Si(110) surface with all other surface sites capped by H, reaction SiH2Cl* + H* → SiH2* + HCl(g) (elimination from an adsorbed fragment; the group's Cl leaves with the other site's H) at two bonded surface atoms (Ge-SiH2Cl and Ge-H), 1.25 nm² slab cell | r²SCAN+rVV10 (remark: the path's product lies well above the lowest) | zero-point correction to the reaction energy (to the separated products): -0.08 eV
Si(100)-2×1 with the dangling bond of every dimer atom saturated by one Cl, etch step (*Si)2(*SiCl)Si• + CCl4(g) → (*Si)2(*SiCl)SiCl + CCl3(g) (the dangling bond taking Cl from CCl4), periodic slab with a lateral area of 1.18 nm² | r²SCAN+rVV10 | zero-point correction to the reaction energy (from the separated reactants to the separated products): -0.01 eV